DFT results

## Al2As3In2P (R3m, rhombohedral), at the lattice parameters of In2Ga2PAs3
DFT (LDA) results
mean distance to the nearest neighbour: 2.465 Å
mean distance from the Al site to its 4 nearest neighbours: 2.451 Å

## ZrSi (zirconium monosilicide) (Cmmm, orthorhombic), at the lattice parameters of TiSi
DFT (r2SCAN) results
density of states within about 0.2 eV of the Fermi level: 0.318 states/eV per atom

## As8Hf3Si3 (C2, monoclinic)
rSCAN results
remark: doubtful: it includes the strain energy of another functional's geometry
energy of formation: -0.33 eV/atom

## MnTi3 (Pm-3m, cubic)
DFT-PBEsol results
energy of formation: 0.10 eV/atom

## BiSbTi6 (P-6m2, hexagonal)
SevenNet-l3i5 (machine-learned potential) results
lowest optical phonon at the zone centre (negative if imaginary): 73.67 cm⁻¹

## C2N3Ti5 (C2/m, monoclinic), ε_biax = +0.5% in the (001) plane
GFN1-xTB (tight binding) results
energy relative to the unstrained cell: 0.731 meV/atom
mean in-plane stress, positive in tension: 2.191 GPa

## fluorite-type CoSi2 (Fm-3m)
DFT (LDA) results
density of states within about 0.2 eV of the Fermi level: 0.333 states/eV per atom
mean Fermi velocity: 7.654 10⁵ m/s

## HfNbSe2Te2 (P-6m2, hexagonal), at a pressure of 3 GPa
DFT (LDA) results
density of states within about 0.2 eV of the Fermi level: 0.710 states/eV per atom

## Al3Co (Imm2, orthorhombic)
DFT (LDA) results
theoretical band gap: 0.00 eV

## ordered Pd2Ge0.75Si0.25 (Pmm2, orthorhombic)
DFT-PBEsol results
density of states within about 0.4 eV of the Fermi level: 0.454 states/eV per atom

## MoNiO6Pb2 (Fm-3m, cubic)
PET-OMat-S (machine-learned potential) results
volume: 12.8 Å³/atom

## GaBi (P4/mmm), on the lattice of GaSb
PET-MAD-S 1.6 (machine-learned potential) results
remark: doubtful: it relaxed to a cell whose proportions differ from the given one's by over 8%
elastic constant C11: 104.2 GPa
elastic constant C12: 55.74 GPa
elastic constant C13: 51.19 GPa
elastic constant C33: 58.45 GPa
elastic constant C44: 20.73 GPa